## lone Ru adatom on two epitaxial Ni monolayers strained to the in-plane lattice of the underlying Cu(100)
PBEsol results
remark: the added element's arrangement is assumed
adatom–Ni bond length (shortest) at the most stable site: 2.34 Å
adsorption height at the most stable site, measured from the clean surface's topmost atom: 1.48 Å
q_Bader at the most stable adsorption site: -0.02 e
adatom local spin magnetic moment, magnitude, by Hirshfeld analysis at the energetically most favourable site: 1.95 Bohr magnetons

## C monomer on Ni(111)
RPBE results
d_min(adatom–Ni) at the saddle point of the lowest-energy hopping path: 1.73 Å
height above the topmost atom of the clean surface at the saddle point of the lowest-barrier hop: 0.82 Å
q_Bader at the saddle point of the easiest hop: -0.63 e
unsigned Hirshfeld spin moment of the adatom in the transition state for the easiest hop: 0.03 Bohr magnetons